bare, unpassivated (0001) surface of the α polymorph of Al2O3, surface Al atom (bonded to 3 O, and to C of the adsorbate; 0.6 Å above the adsorbate-free surface's top heavy atom; one of 2 alike) beside reacted AlEt3 (split into C2H5Al (on O) and 2 × C2H5 (on Al)), adsorbate coverage of 0.73 per nm² by r²SCAN ΔSCF on r²SCAN+rVV10 geometries (remark: its lab check passed, but had no case like this; other products may be lower) → core-level Al 2p3/2 binding-energy shift (relative to the substrate's own line) -1.24 eV, initial-state part of the Al 2p3/2 shift (relative to the substrate's own line) -1.46 eV, final-state (screening) part of the Al 2p3/2 shift (relative to the substrate's own line) 0.22 eV